With PBEsol, we obtain for AuSbV2O7 (C2) a distance from gold to the closest atom in its first coordination shell of 2.005 Å and a maximum first-shell Au–neighbour separation r_max of 2.005 Å. Calculations on Co3NiSi8 (C2/m) (+0.5% biaxial strain in the (001) plane) with PBEsol yield a computed band-gap energy of 0.0 eV. Calculations on MgSiNi3 (Pm-3m) with PBE yield a wavenumber of the lowest-lying optical phonon at the Brillouin zone centre (negative if imaginary) of -150.0 cm⁻¹. With r²SCAN, we obtain for Sn3SiGe4 (P3m1) (-1.5% biaxial strain parallel to (11-20)) a mean atomic volume of 26 Å3/atom.